{"compound": "the reaction Ru(acac)2(CO)2* + O* → Ru(acac)(CO)2* + CH3C(O)2CHC(CH3)O* on Ru(10-15)", "system": "acac: acetylacetonate", "method": "optB88-vdW//rev-vdW-DF2", "remark": "the same calculation in rev-vdW-DF2 missed its lab check; a much lower path may exist; DFT didn't follow the whole path", "activation barrier from the separately adsorbed reactants [eV]": 1.42}
{"compound": "reaction MoCp2Cl2* + Al(CH3)3* → MoCp2Cl* + Al(CH3)3Cl* on Mo(110)", "method": "optB88-vdW//rev-vdW-DF2", "remark": "the same calculation in rev-vdW-DF2 missed its lab check; the barrier may be far too high, as the path may not begin at the reactant's lowest pose; DFT didn't follow the whole path", "activation barrier from the separately adsorbed reactants [eV]": 0.89}
{"compound": "surface reaction RhCl(CO)2(ads) + Si(ads) → Rh(CO)2(ads) + SiCl(ads) on Rh(211)", "method": "optB88-vdW//rev-vdW-DF2", "remark": "the same calculation in rev-vdW-DF2 missed its lab check; the barrier may be too low, as DFT didn't follow the whole path; a much lower path may exist", "activation barrier from the separately adsorbed reactants [eV]": 1.45}
{"compound": "NH3* + F* → NH2* + HF* on Si-terminated tetragonal MoSi2(112)", "method": "rev-vdW-DF2", "remark": "this method missed its lab check; the top lies below the separated reactants or products", "activation barrier from the separately adsorbed reactants [eV]": 1.11}
{"compound": "reaction TiNF* + H* → TiN* + HF* on N/Ti-terminated TiN(100)", "method": "optB88-vdW//rev-vdW-DF2", "remark": "the same calculation in rev-vdW-DF2 missed its lab check; freeing the products takes more than this barrier; a reactant or product has no intact minimum", "activation barrier from the separately adsorbed reactants [eV]": 2.04}
{"compound": "reaction of adsorbed NH3 with adsorbed O to give adsorbed NH2 and adsorbed OH on Ir(111) pre-covered with 7.8 O atoms per nm²", "system": "1.03 nm² cell", "method": "optB88-vdW//rev-vdW-DF2", "remark": "the same calculation in rev-vdW-DF2 missed its lab check on clean surfaces' barriers; the top lies below the separated reactants or products", "activation barrier from the separately adsorbed reactants [eV]": 0.71, "reverse activation barrier from the separately adsorbed products [eV]": -0.05, "energy of the transition state less that on the clean surface, both relative to the gas [eV]": 0.82}
{"compound": "reaction Al(N(CH3)2)* + H* → Al* + HN(CH3)2* on Al-terminated Al3Ta(110)", "method": "rev-vdW-DF2", "remark": "this method missed its lab check; a lower minimum lies just before the saddle", "activation barrier from the separately adsorbed reactants [eV]": 1.00}
{"compound": "TiBr4* + AlCl2* → AlBrCl2* + TiBr3* on Al3Ti(110) (Al termination)", "method": "optB88-vdW//rev-vdW-DF2", "remark": "the same calculation in rev-vdW-DF2 missed its lab check; the program warned about an electronic state", "activation barrier from the separately adsorbed reactants [eV]": 0.24}